DFT-LDA predicts that TiNbVN₃ (space group Imm2) (ε_biax = +1.5% in the (100) plane) has a longest Ti–neighbour distance in the first coordination sphere of 2.139 Å and an ε_⊥ (normal to the (100) plane) of -1.031 %.
GGA-PBE gives Ti₄CN₃ (space group C2/m) (ε_biax = -1% in the (010) plane) a longest Ti–neighbour distance in the first coordination sphere of 2.147 Å and an ε_⊥ (normal to the (010) plane) of 0.562 %.
r2SCAN meta-GGA gives ZrTi3Si3Ge (space group Pm) (+1.2% biaxial strain in the (001) plane) a longest Ti–neighbour distance in the first coordination sphere of 2.923 Å and an ε_⊥ (normal to the (001) plane) of -1.039 %.
GGA-PBEsol predicts that Ti₃SiSe₈ (space group C2/m) (ε_biax = -2.4% in the (100) plane) has a longest Ti–neighbour distance in the first coordination sphere of 2.547 Å and an ε_⊥ (normal to the (100) plane) of 2.357 %.
GGA-PBEsol gives Ba₂ZrTiO₆ (space group Pmm2) (ε_biax = -1% in the (001) plane) a longest Ti–neighbour distance in the first coordination sphere of 2.038 Å and an ε_⊥ (normal to the (001) plane) of 0.803 %.
GGA-PBEsol gives Zr₄Ti₃N₇ (space group C2/m) (ε_biax = -1% in the (001) plane) a longest Ti–neighbour distance in the first coordination sphere of 2.214 Å and an ε_⊥ (normal to the (001) plane) of 0.726 %.
GGA-PBE gives CaPbTi₂O₅S (space group Amm2) (at 10 GPa) a longest Ti–neighbour distance in the first coordination sphere of 1.917 Å and a volume strain ε_V of -9.543 %.
GGA-PBEsol predicts that ZrTiN₂ (space group P2/m) (under uniaxial strain of -1.2% in the [001] direction) has a longest Ti–neighbour distance in the first coordination sphere of 2.184 Å and a mean ε_trans of 0.344 %.
GGA-PBEsol predicts that ZrTi₄N₅ (space group C2/m) (under uniaxial strain of -3% in the [010] direction) has a longest Ti–neighbour distance in the first coordination sphere of 2.214 Å and a mean ε_trans of 0.759 %.
r2SCAN meta-GGA gives Ti₂VMoN₂ (space group Imm2) (under uniaxial strain of -1% in the [010] direction) a longest Ti–neighbour distance in the first coordination sphere of 2.106 Å and a mean ε_trans of 0.329 %.
GGA-PBEsol gives Ba3Ti2O7 (space group Fmm2) (+2% biaxial strain in the (001) plane) a longest Ti–neighbour distance in the first coordination sphere of 2.111 Å and an ε_⊥ (normal to the (001) plane) of -0.866 %.
GGA-PBE gives TiGeSi (space group Fdd2) a longest Ti–neighbour distance in the first coordination sphere of 2.850 Å.